formula  case  theory  net moment [μB per atom]
MnIr5  (010) film, about 11 Å thick, with Pt for the outermost Ir  r2SCAN meta-GGA  0.6